all-amorphous HfO2-on-In3GaZn2O8 stack, Ga atom (bonded to 3 O at 1.85 to 1.98 Å and 1 Zn at 2.48 Å; 5.2 Å from the defect's centre; 1.1 Å into the amorphous In3GaZn2O8 from the interface) at an O vacancy with added H (charge +1; 0.4 Å into the amorphous HfO2 from the interface) in a stack by r2SCAN ΔSCF on HSE06 geometries (remark: atoms' shifts narrowly missed their lab check; one small model of the interface; atoms move off their sites; the passivant doesn't stay bonded at the defect) → ΔEB(Ga 2p) relative to the same atom in the defect-free system -0.14 eV
Ga0.75Sc0.25N in the NaCl (B1) structure containing 16.7% aluminum on the metal sites, zero external stress, random alloy modelled by one Ga28Sc12Al8N48 SQS by r2SCAN+rVV10 (remark: this method missed its lab check) → relative energy with respect to the wurtzite phase 411.7 meV per formula unit
an isolated pair of neutral V and Hf atoms, lowest electronic state found, relative to the separate atoms by scalar-relativistic MP2 (remark: not checked against measurements; lacks spin-orbit coupling, which matters here) → pair potential V(r) at r = 1 Å 117.3 eV, pair potential V(r) at r = 1.1 Å 68.90 eV
Ru(0001) with one fcc-bound H atom per top-layer Ru atom, C atom (in C7H20NSi, which has no bond to the surface; bonded to 3 H and Si; C-Si 1.87 Å) of reacted SiMe3(NEt2) (turned into C7H20NSi (with H from the slab, with no bond to the surface)), θ = 0.99 nm⁻² by r2SCAN ΔSCF on r2SCAN+rVV10 geometries (remark: not checked against measurements; other products may be lower; a charge-transfer final state, so the main line may lie higher) → core-level C 1s binding-energy shift (relative to C bonded to 3 H and Si in gaseous SiMe3(NEt2), after adding the adsorbate-free surface's work function) 1.77 eV, final-state (screening) part of the C 1s shift (relative to C bonded to 3 H and Si in gaseous SiMe3(NEt2), after adding the adsorbate-free surface's work function) -1.26 eV
gas-phase reaction BMe2(OH) → BMe(OH) + Me by CCSD(T)//PBE0-D3(BJ) (remark: not checked against measurements) → BDE_298 428.1 kJ mol⁻¹
amorphous In-Ga-Zn oxide (In:Ga:Zn = 2:1:3), O atom (neighbours Zn at 1.94 Å (which has 4 O), Zn at 1.98 Å (4 O), Zn at 1.98 Å (4 O), Zn at 2.07 Å (4 O); 2.52 Å from the defect) at interstitial H (charge 0; as H on metal; nearest metals Zn at 1.7 Å, Zn at 1.8 Å, Zn at 2.1 Å, Zn at 3.5 Å and Ga at 3.5 Å) by HSE06 on r2SCAN geometries (remark: a learned potential made the glass; the structure isn't a minimum in HSE06; this form is never the stable one in HSE06) → Ns↑ − Ns↓ in the atom's PAW sphere 0.003 electrons, p-orbital spin population in the atom's PAW sphere 0.138 electrons
an extra O atom in amorphous Ta2N, in one cell, at the most stable site, with nearby atoms Ta 2.07, Ta 2.11, Ta 2.12, Ta 2.14 Å away by DFT (r2SCAN) (remark: a learned potential made the glass) → AIM charge of O -1.30 e, O partial volume (approx.) 3.9 Å3, largest displacement magnitude among host atoms (on N) 1.25 Å
gaseous SiI(OMe), name: iodo(methoxo)silicon by ωB97M-V without VV10//ωB97X-D3(BJ) (remark: not checked against measurements) → average static electronic dipole polarizability 12.5 Å3